Calculated properties

With PET-OMat-S+D3(BJ) (machine-learned potential), we obtain for a neutral P vacancy (site 2 of 3) in Ga3AlP3As (R3m) (32-atom cell, from the pure elements) an E_f of 3.23 eV.